PBE gives a two-dimensional crystal of Mg2Sb2Se3S3 (remark: doubtful: the cell and its end members may not have kept one structure) a mixing enthalpy ΔH_mix with respect to MgSbSe3 and MgSbS3 in the same 2D structure of 0.856 meV per atom.